With r2SCAN, we obtain for monoclinic Mo2Rh6Pt in C2/m, No. 12 a real part of the dielectric function at 633 nm of -13 and a dielectric loss factor ε″ at 633 nm wavelength of 51. With r2SCAN, we obtain for hexagonal CaPt in P63/mmc, No. 194 a resistivity–mean free path product along the worst axis of 36.0 ×10⁻¹⁶ Ω m².